{"compound": "C20H13Br2As", "space_group": "P-1", "method": "HSE06+D3", "density [g/cm³]": 1.863, "mean distance to the nearest neighbour [Å]": 1.208, "lattice constant a [Å]": 9.526, "lattice constant b [Å]": 10.10, "lattice constant c [Å]": 10.68, "mean distance from the As site to its 3 nearest neighbours [Å]": 1.952}
{"compound": "trigonal TaWSn2S8", "space_group": "P3m1", "method": "r2SCAN+D3(BJ)", "density [g/cm³]": 5.785, "mean distance to the nearest neighbour [Å]": 2.511, "lattice constant a [Å]": 3.404, "lattice constant c [Å]": 24.57, "mean distance from the Sn site to its 6 nearest neighbours [Å]": 2.548}